{"formula": "clean m-ZrO2(-111)", "case": "surface Zr atom (bonded to 6 O, and to N of the adsorbate; 1.4 Å below the adsorbate-free surface's top heavy atom; one of 2 alike) beside intact adsorbed N2H4, θ = 0.75 nm⁻²", "xc": "r²SCAN ΔSCF on r²SCAN+rVV10 geometries", "remark": "its lab check passed, but had no case like this; less sure for a transition metal in a compound", "core-level Zr 3d5/2 binding-energy shift (relative to the substrate's own line) [eV]": 0.02, "initial-state part of the Zr 3d5/2 shift (relative to the substrate's own line) [eV]": -0.04, "final-state (screening) part of the Zr 3d5/2 shift (relative to the substrate's own line) [eV]": 0.06}